Calculated properties

Crystal & Symmetry & System & Method & Remark & ²⁷Al quadrupolar coupling constant [MHz] & net unpaired spin inside the atomic Voronoi polyhedron [electrons] \\
\hline
α-aluminum oxide & - & pair made of a Zr-on-Al substitution and a C-on-Al substitution, charge -1, spin 1/2, about C1 symmetry, nucleus: Al with 6 O at 1.81 to 1.97 Å, 2.68 Å from the atom with the most spin & r²SCAN on HSE06 geometries & this charge is never the stable one & -2.80 & 0.013 \\
wurtzite AlN & P63mc & Li on Al's site next to interstitial H, charge +1, spin 1, about Cs symmetry, nucleus: Al with 4 N at 1.87 to 1.90 Å, 1.9 Å from the atom with the most spin, mean of 4 alike & DD-PBE0 on HSE06 geometries & the ground state is unsure & 4.31 & -0.002 \\